First-principles data

## Ge, (Ga$_{\mathrm{Ge}}$–C$_{\mathrm{Ge}}$) defect complex, C_3v configuration in the -1 charge state, lattice constants fixed at measured values
PBEsol results
average C–Ge bond length (3 bonds of the defect C, 64-site supercell, single k-point): 2.077 Å